Crystal & Symmetry & Method & Remark & Result \\
\hline
Hf7Co2Sn2 & Imm2 & DFT-r2SCAN & - & imaginary part of the interband dielectric function at 3 eV 15; imaginary part of the interband dielectric function at 5 eV 10 \\
La4Si4I3 & C2/m & r2SCAN+rVV10 & - & C11 75.9 GPa; C12 26.7 GPa; C13 30.3 GPa; C22 79.8 GPa; C23 39.1 GPa; C33 79.3 GPa \\
Cs2BeZrSe4 & Fddd & r2SCAN+rVV10 & - & mean Cs Bader volume 40.7 Å³; mean Be Bader volume 2.6 Å³; mean Zr Bader volume 15.6 Å³; mean Se Bader volume 43.0 Å³ \\
CrFe & Cmme & DFT-r2SCAN & metallic, and in good metals electrons carry most of the heat & bulk modulus divided by modulus of rigidity 1.97; vl 6.78 km/s; transverse speed of sound 3.73 km/s; average sound velocity 4.16 km/s; ΘD 550 K; minimum lattice contribution to the thermal conductivity 1.6 W/m·K \\
Mg4Rh2In3 & C2/m & DFT-r2SCAN & - & bulk modulus B0 70 GPa \\
CaSnN2 & Pna21 & DFT-r2SCAN & - & n-type DOS effective mass 0.29 m_e; effective density of states at the conduction band edge at 300 K 3.9e+18 per cm³; energy separation to the next conduction band 2.28 eV; effective mass of a hole (m*h) 1.8 m_e; DOS effective mass m*_DOS (holes) 3.0 m_e; valence-band effective DOS at 300 K 1.3e+20 per cm³ \\
InZrI6 & C2 & r2SCAN+rVV10 & - & DOS effective mass m*_DOS (holes) 6.1 m_e; valence-band effective DOS at 300 K 3.7e+20 per cm³; VB1–VB2 splitting in the spin channel of the VBM 1.35 eV \\
CaNbNi10 & Pmmm & DFT-r2SCAN & - & mean atomic volume 12.7 Å^3/atom \\